{"compound": "W2PbSrO8", "space_group": "No. 82", "method": "r2SCAN+rVV10", "ΔHf [eV per atom]": -2.52}
{"compound": "FeW4N70F", "space_group": "No. 1", "method": "r2SCAN+rVV10", "ΔHf [eV per atom]": 0.49}
{"compound": "MgPt5Si", "space_group": "P4/mmm", "method": "r²SCAN", "ΔHf [eV per atom]": -0.69}
{"compound": "HfGe", "space_group": "P21/m", "method": "r²SCAN", "ΔHf [eV per atom]": -0.68}
{"compound": "ZrLu4N4", "space_group": "No. 12", "method": "r²SCAN", "ΔHf [eV per atom]": -1.80}
{"compound": "Mo2Ta4Hf26C19N13", "space_group": "No. 123", "method": "r²SCAN", "ΔHf [eV per atom]": -1.35}
{"compound": "Y4ScN4F2", "space_group": "P-3m1", "method": "r2SCAN+rVV10", "ΔHf [eV per atom]": -2.58}
{"compound": "Hf3Ba3RbO8ClF2", "space_group": "No. 129", "method": "r²SCAN", "ΔHf [eV per atom]": -3.56}